Simulation summary

Calculations on Al4CaO7 in C2/c (gap: HSE06, wavelength: 589, thickness: 500) with an independent-particle absorption spectrum (r2SCAN+rVV10, shifted to HSE06's gap) yield an Abbe's number of 65.9.